{"formula": "tungsten rhodium silicide W23Rh48Si", "sg": "Pm, No. 6", "xc": "r2SCAN meta-GGA", "formation energy [eV per atom]": -0.27}
{"formula": "niobium indium carbide MAX phase", "xc": "r2SCAN meta-GGA", "formation energy [eV per atom]": -0.53}
{"formula": "ZrPd2Al5", "sg": "I4/mmm", "xc": "r2SCAN meta-GGA", "formation energy [eV per atom]": -0.73}
{"formula": "ordered Cs1.5K3.5Au", "sg": "Cmmm, No. 65", "xc": "r2SCAN meta-GGA", "formation energy [eV per atom]": -0.07}
{"formula": "Li-Nd-Zn compound Li2NdZn4", "sg": "I4/mmm, No. 139", "xc": "r2SCAN+rVV10", "formation energy [eV per atom]": -0.28}
{"formula": "MnTiSe4", "sg": "P2/m", "xc": "optB88-vdW", "formation energy [eV per atom]": -0.82}
{"formula": "GdCo5", "sg": "P6/mmm", "xc": "r2SCAN meta-GGA", "formation energy [eV per atom]": -0.06}
{"formula": "Co-Ga-Sn compound Co4Ga3Sn", "sg": "R-3m, No. 166", "xc": "r2SCAN meta-GGA", "formation energy [eV per atom]": -0.05}